Simulation summary

[MVS] Bi2SbGaTe6 (R3m, #160): calculated electronic band gap = 0.00 eV
[HSE] Mg2ZnHg3O6 (C2/m, #12): calculated electronic band gap = 2.89 eV
[HSE] CaBi2ZrO6 (P-6m2, #187): calculated electronic band gap = 1.56 eV
[HSEsol] TiMo2Al2 (P4/mbm, #127), under biaxial strain of -3.6% in the (110) plane: calculated electronic band gap = 0.00 eV
[r²SCAN] TiTaFeRh (F-43m, #216): calculated electronic band gap = 0.00 eV
[HSE] Ta3V3N10 (Amm2, #38), under biaxial strain of +0.5% in the (001) plane: calculated electronic band gap = 1.39 eV
[MS2] Al3GaO4 (C2, #5), under biaxial strain of +1% in the (001) plane: calculated electronic band gap = 2.70 eV
[TM] NbRh (P4/mmm, #123): calculated electronic band gap = 0.00 eV [lab value: band gap = 0 eV (L1_0, a metal, no gap)]
[HSE] PtZrSnSe6 (P312, #149), constrained to the HfZrSnSe6 lattice: calculated electronic band gap = 1.08 eV
[GGA-PBEsol] Al3N2As (Cmc2_1, #36), +2.25% (001) biaxial strain, out-of-plane dimension fixed: calculated electronic band gap = 1.62 eV
[PBEsol+DMFT] CuNiO2 (I4_122, #98), under biaxial strain of +1% in the (100) plane: calculated electronic band gap = 2.06 eV [lab value: CuNiO2 (phase not stated): band gap = 2.4 eV (sol-gel film, grain size 115 nm)]
[HSEsol] Mn3Al2Si (Cmmm, #65): calculated electronic band gap = 0.00 eV
[HSEsol] CaTiSe3 (Pm-3m, #221): calculated electronic band gap = 0.00 eV
[r²SCAN] CuNiS2 (P6_3/mmc, #194): calculated electronic band gap = 0.00 eV
[MS1] RaPbCl6 (R-3, #148), constrained to the RaSnCl6 lattice: calculated electronic band gap = 1.80 eV
[evGW0@PBEsol] Cd3ZnSe4 (R3m, #160): calculated electronic band gap = 1.39 eV